DFT results

| Formula | Space group | Functional | Average volume per atom [Å3/atom] |
|---|---|---|---|
| GeO8Sn3 | Cmmm | DFT-PBE | 11.9 |
| AlC2Ti3 | P6_3/mmc | MACE-MPA-0 (machine-learned potential) | 12.7 |
| IrNi6PtSi8 | Pm | MACE-MPA-0 (machine-learned potential) | 12.8 |
| AuCuSi4Zr2 | P-4m2 | DFT-PBEsol | 15.9 |
| C2Ga2In | I4/mmm | DFT-PBEsol | 13.2 |
| Ge2Si4Ta3 | C2 | DFT (r2SCAN) | 15.0 |
| Co8Ta6Zn15 | Fm-3m | DFT-PBE | 14.3 |
| Pb2SeTe | P3m1 | PBE+rVV10L | 40.0 |